DFT results

## ZrNi2Ge3 [I4/mmm]
DFT (r2SCAN) results
principal component of the electric field gradient at the zirconium site: 0.83 ×10²¹ V/m²
asymmetry parameter η of the Zr EFG tensor: 0.00
magnitude of the Zr quadrupole coupling constant: 3.55 MHz
highest Zr NQR frequency: 1.06 MHz

## CsKMgH4 [Cmcm]
DFT (r2SCAN) results
principal component of the electric field gradient at the cesium site: 2.16 ×10²¹ V/m²
asymmetry parameter η of the Cs EFG tensor: 0.85
magnitude of the Cs quadrupole coupling constant: 0.179 MHz
highest Cs NQR frequency: 0.035 MHz
principal component of the electric field gradient at the potassium site: 0.83 ×10²¹ V/m²
asymmetry parameter η of the K EFG tensor: 0.31

## Sr2Rh2Ga [C2/c]
DFT (r2SCAN) results
principal component of the electric field gradient at the gallium site: -7.31 ×10²¹ V/m²
asymmetry parameter η of the Ga EFG tensor: 0.81
magnitude of the Ga quadrupole coupling constant: 30.2 MHz
highest Ga NQR frequency: 16.7 MHz

## Mg2Rh5SnB2 [P4/mbm]
DFT (r2SCAN) results
principal component of the electric field gradient at the boron site: 0.29 ×10²¹ V/m²
asymmetry parameter η of the B EFG tensor: 0.36
magnitude of the B quadrupole coupling constant: 0.285 MHz
highest B NQR frequency: 0.146 MHz

## LaRu3Ga2 [P6/mmm]
DFT (r2SCAN) results
principal component of the electric field gradient at the lanthanum site: 0.69 ×10²¹ V/m²
asymmetry parameter η of the La EFG tensor: 0.00
magnitude of the La quadrupole coupling constant: 3.42 MHz
highest La NQR frequency: 0.733 MHz
principal component of the electric field gradient at the ruthenium site: -6.77 ×10²¹ V/m²
asymmetry parameter η of the Ru EFG tensor: 0.07

## La2YSi2 [P4/mbm]
DFT (r2SCAN) results
principal component of the electric field gradient at the lanthanum site: -16.1 ×10²¹ V/m²
asymmetry parameter η of the La EFG tensor: 0.85
magnitude of the La quadrupole coupling constant: 80.4 MHz
highest La NQR frequency: 15.9 MHz
principal component of the electric field gradient at the yttrium site: 11.9 ×10²¹ V/m²
asymmetry parameter η of the Y EFG tensor: 0.00

## C15H19CoO [P-1]
r2SCAN+rVV10 results
principal component of the electric field gradient at the cobalt site: 10.5 ×10²¹ V/m²
asymmetry parameter η of the Co EFG tensor: 0.21
magnitude of the Co quadrupole coupling constant: 107 MHz
highest Co NQR frequency: 22.8 MHz
principal component of the electric field gradient at the oxygen site: -17.6 ×10²¹ V/m²
asymmetry parameter η of the O EFG tensor: 0.17

## RuRh4 [I4/m]
DFT (r2SCAN) results
principal component of the electric field gradient at the ruthenium site: 0.26 ×10²¹ V/m²
asymmetry parameter η of the Ru EFG tensor: 0.00
magnitude of the Ru quadrupole coupling constant: 2.86 MHz
highest Ru NQR frequency: 0.857 MHz
principal component of the electric field gradient at the rhodium site: -0.28 ×10²¹ V/m²
asymmetry parameter η of the Rh EFG tensor: 0.00